{"formula": "Ga₂In₅AsSb₆", "sg": "Cm, no. 8", "case": "substitutional Ge on the Ga site (next to 1 As and 3 Sb), 1 out of 6", "xc": "HSE", "remark": "doubtful: it includes the strain energy of another functional's geometry", "ΔE_sub [eV]": 1.1}
{"formula": "Ge3Si", "sg": "P21/m", "case": "As substituting for Ge (site 4 of 6), 1 in 24", "xc": "r2SCAN+SOC", "ΔE_sub [eV]": 0.5}
{"formula": "SnSc₃O", "sg": "Pm-3m, no. 221", "xc": "HSE", "density of states within about 0.4 eV of the Fermi energy [states/eV per atom]": 0.787}
{"formula": "Pb₂Ru", "sg": "I4/mcm, no. 140", "xc": "r²SCAN", "calculated E_gap [eV]": 0.0}
{"formula": "Zn₅HgS₄Se₂", "sg": "P1, no. 1", "case": "substitutional Cd on the Zn site (site 1 of 5), 1 out of 10", "xc": "PET-OMAD-S (machine-learned potential)", "ΔE_sub [eV]": 0.4}
{"formula": "ordered Zr₂Ge₀.₅Si₀.₅", "sg": "P4/mcc, no. 124", "case": "neutral H at an interstitial site, simulation box of 24 atoms", "xc": "HSE12s", "density of states within about 0.4 eV of the Fermi energy [states/eV per atom]": 0.369}
{"formula": "Cu₅RuTi₆", "sg": "Cmm2, no. 35", "case": "(010)-oriented surface, t_film = 13.1 Å", "xc": "GGA-PBEsol", "density of states within about 0.2 eV of the Fermi energy [states/eV per atom]": 0.841}
{"formula": "AgScSrSeTe₂", "sg": "Cmcm, no. 63", "case": "neutral O at an interstitial site, relative to the pure elements, supercell of 36 atoms", "xc": "MACE-MPA-0 (machine-learned potential)", "formation enthalpy [eV]": -1.9}
{"formula": "Cr₃CN", "sg": "Cmcm, no. 63", "case": "(110)-oriented surface, t_film = 7.9 Å", "xc": "HSE", "density of states within about 0.2 eV of the Fermi energy [states/eV per atom]": 0.442}
{"formula": "Sc3BiTe2", "sg": "Immm", "case": "(001) surface, 12.4 Å film", "xc": "HSE", "vacuum work function [eV]": 3.1}
{"formula": "Zn₃Mg₄", "sg": "P6₃/m, no. 176", "case": "(0001)-oriented surface, t_film = 11.5 Å", "xc": "HSE", "remark": "doubtful: it includes the strain energy of another functional's geometry", "γ_surf [J/m^2]": 0.7}
{"formula": "VNb₂TaN₄", "sg": "P-6m2, no. 187", "case": "neutral Nb-on-vanadium antisite defect, simulation box of 32 atoms", "xc": "r²SCAN", "mean outward displacement of first-shell atoms from the defect site [angstrom]": 0.041, "largest displacement magnitude among host-lattice atoms [angstrom]": 0.044}
{"formula": "Zn₃Ca₂Ge", "sg": "Pmc2₁, no. 26", "case": "(110)-oriented surface, t_film = 7.6 Å", "xc": "r²SCAN", "γ_surf [J/m^2]": 1.2}
{"formula": "ZnNi₂SrF₈", "sg": "Cmmm, no. 65", "case": "(010)-oriented surface, t_film = 10.5 Å", "xc": "HSE", "valence band maximum below the vacuum level [eV]": 8.1}
{"formula": "ferroelectric orthorhombic HfO₂", "xc": "evGW@r2SCAN", "calculated largest spacing between adjacent energy levels near the Fermi level [eV]": 6.588, "calculated ε(lowest unoccupied) − ε(highest occupied) [eV]": 6.588, "measured": "HfO2 (monoclinic, P21/c): band gap 5.7 eV"}
{"formula": "Sc2RuNi", "sg": "P4/mmm", "case": "(110) surface, 11.2 Å film", "xc": "BEEF-vdW", "calculated E_gap [eV]": 0.0}